DFT results

[rev-vdW-DF2//r²SCAN+rVV10] α-cristobalite SiO2(101) with 4.9 OCH3 per nm², etch step (*O)3Si(OCH3) + H2O(g) → (*O)2Si(OCH3)(OH) + *OH (H2O breaking the Si-O back bond), 1.63 nm² surface cell (remark: r2SCAN+rVV10 missed its lab check on barriers): activation barrier relative to the adsorbed reactants = 1.59 eV, relative TS energy (separated reactants = 0) = 1.20 eV, reverse activation energy = 0.96 eV